Computed values

Compound & Space group & Theory & Result \\
\hline
Mg$_3$MnO$_2$(BO$_3$)$_2$ & C2/m & r2SCAN+U & VB effective density of states at 300 K 2.5e+19 cm^-3; separation of the two highest valence bands in the VBM spin channel 0.45 eV; absolute energy difference between the majority- and minority-spin VBMs 0.12 eV \\
LiInUCl$_6$ & P-31c & r2SCAN+U & VB effective density of states at 300 K 1.8e+19 cm^-3; separation of the two highest valence bands in the VBM spin channel 0.06 eV; absolute energy difference between the majority- and minority-spin VBMs 0.33 eV \\
C2H12CuN8O8 & C2/c & r2SCAN+rVV10 & VB effective density of states at 300 K 5.5e+20 cm^-3; separation of the two highest valence bands in the VBM spin channel 0.00 eV; absolute energy difference between the majority- and minority-spin VBMs 0.63 eV \\
Fr2NbF6 & C2/m & r2SCAN meta-GGA & VB effective density of states at 300 K 2e+21 cm^-3 \\
Na$_3$V(BO$_3$)(PO$_4$) & P2$_1$/m & r2SCAN+U & VB effective density of states at 300 K 5e+20 cm^-3; separation of the two highest valence bands in the VBM spin channel 0.09 eV; absolute energy difference between the majority- and minority-spin VBMs 1.52 eV \\
RaEu2PdO5 & P4/mbm & r2SCAN meta-GGA & VB effective density of states at 300 K 4.5e+20 cm^-3; separation of the two highest valence bands in the VBM spin channel 0.00 eV; absolute energy difference between the majority- and minority-spin VBMs 0.30 eV \\
LiNpSeS & R3m & r2SCAN meta-GGA & VB effective density of states at 300 K 6.7e+19 cm^-3; separation of the two highest valence bands in the VBM spin channel 0.13 eV; absolute energy difference between the majority- and minority-spin VBMs 1.91 eV \\
EuAl$_2$Br$_8$ & P2/c & r2SCAN+rVV10 & VB effective density of states at 300 K 5.9e+21 cm^-3; separation of the two highest valence bands in the VBM spin channel 0.00 eV \\
C$_3$H$_{14}$F$_2$N$_2$O$_{13}$S$_2$U$_2$ & P2$_1$ & r2SCAN+rVV10 & VB effective density of states at 300 K 7.4e+20 cm^-3; energy separation between the two highest valence bands 0.00 eV \\
Cs$_4$Pu$_3$O$_{10}$ & Amm2 & r2SCAN meta-GGA & VB effective density of states at 300 K 2.1e+20 cm^-3; separation of the two highest valence bands in the VBM spin channel 0.18 eV; absolute energy difference between the majority- and minority-spin VBMs 1.07 eV \\
Ag$_2$TcO$_2$F$_4$ & C2/m & r2SCAN meta-GGA & VB effective density of states at 300 K 3e+20 cm^-3; separation of the two highest valence bands in the VBM spin channel 0.35 eV; absolute energy difference between the majority- and minority-spin VBMs 0.05 eV \\
perovskite SmMnO$_3$ & - & r2SCAN+U & VB effective density of states at 300 K 1.1e+20 cm^-3; separation of the two highest valence bands in the VBM spin channel 0.55 eV; absolute energy difference between the majority- and minority-spin VBMs 1.72 eV \\